{"formula": "HoHO", "sg": "F-43m, no. 216", "xc": "DFT-r2SCAN", "elastic stiffness C11 [GPa]": 264, "elastic stiffness C12 [GPa]": 81.7, "elastic stiffness C44 [GPa]": 80.7}
{"formula": "LaCmO2Cl2", "sg": "P4mm, no. 99", "xc": "DFT-r2SCAN", "mean La Bader volume [Å3]": 18.7, "mean Bader volume per curium atom [Å3]": 18.0, "mean O Bader volume [Å3]": 12.4, "mean Cl Bader volume [Å3]": 25.9}
{"formula": "Co-Pt compound Co3Pt", "sg": "C2/m, no. 12", "xc": "DFT-r2SCAN", "magnetic moment on the platinum atom [μ_B]": 0.36}
{"formula": "La-Sc-Zn compound LaScZn10", "sg": "Pmmm, no. 47", "xc": "DFT-r2SCAN", "compression modulus [GPa]": 88}
{"formula": "AlPSe3", "sg": "C2/m", "xc": "r2SCAN+rVV10", "energy offset between the first and second valence bands [eV]": 0.10}
{"formula": "palladium gallium germanide PdGa6Ge2", "sg": "P-62m, no. 189", "xc": "DFT-r2SCAN", "volume [Å³/atom]": 17.7}
{"formula": "radium technetium oxide RaTcO3", "sg": "P6_3/mmc, no. 194", "xc": "DFT-r2SCAN", "formation energy per atom [eV/atom]": -2.33}
{"formula": "La-Pd-Sn compound La3PdSn3", "sg": "C2/m, no. 12", "xc": "DFT-r2SCAN", "mean Bader effective charge QB of La [e]": 1.38, "mean Bader effective charge QB of Pd [e]": -1.05, "mean Bader effective charge QB of Sn [e]": -1.03}